Calculations on neutral V_Se in CsScSe2 (space group P63/mmc) with r²SCAN+rVV10 yield a net moment change per monovacancy (ΔM_vac) of 1.02 Bohr magnetons.
With r2SCAN, we obtain for the (110) surface of IrSiAs (space group Pmn21) a γ_surf of 1.42 J/m2.